{"formula": "clean Ru(0001) surface", "case": "surface Ru atom (bonded to H and 9 Ru, and to C of the adsorbate; level with the adsorbate-free surface's top heavy atom; one of 2 alike) beside the adsorbed product of the step Et* → CH2=CH2* + H* (earlier: Et is adsorbed alone), surface concentration Γ = 0.99 nm⁻²", "xc": "r²SCAN ΔSCF on r²SCAN+rVV10 geometries", "remark": "the product may have lower forms", "Ru 3d5/2 binding energy (referenced to the Fermi level, calibrated to one measured line) [eV]": 279.77, "Ru 3d5/2 binding energy shift relative to the substrate peak [eV]": -0.22, "initial-state term of ΔEB(Ru 3d5/2) relative to the substrate line [eV]": -0.20, "final-state contribution to the Ru 3d5/2 core-level shift relative to the substrate peak [eV]": -0.02}